Simulation summary

When Hf-alloyed SrTiO3 perovskite with 1 Hf on the Ti sublattice per 4 formula units ((001)-oriented film under -1% epitaxial strain, P1 symmetry, pseudocubic axes a ≤ b, monodomain at 0 K and fixed strain) is calculated with PBEsol (remark: the same calculation in r2SCAN+rVV10 missed its lab check; functionals give different space groups; for one orientation of the dopants; the cell is polar, so this may be a frozen ferroelectric's response; omits the quantum motion that keeps real SrTiO3 non-polar), the Tr(ε_static)/3 is 281, the total (electronic + ionic) out-of-plane dielectric constant is 44.9, the static dielectric tensor component εaa is 386, the static permittivity εb is 413 and the static dielectric tensor component εcc is 44.9.
We ran rev-vdW-DF2//r²SCAN+rVV10 on the reaction O-H* + Mo(MeCp)(CO)2(NO) → O-Mo(CO)2(NO)* + MeCpH (Mo(MeCp)(CO)2(NO) = dicarbonyl(methylcyclopentadienyl)(nitrosyl)molybdenum) on methylated amorphous SiO2 (a model of SiOCH), with 2.8 Si-CH3 and 1.4 OH per nm² (1.45 nm² cell) (remark: r2SCAN+rVV10 missed its lab check on barriers; one patch of a glass that a learned potential made; the slab may have a lower form) and found that its activation barrier from the adsorbed state is 1.33 eV and its transition-state energy referenced to the reactants at infinite separation is 0.61 eV.